DFT results

optB88-vdW predicts that HfSnPtS6 (P312, trigonal) (remark: doubtful: it includes the strain energy of another functional's geometry) has an energy of formation of -0.93 eV per atom.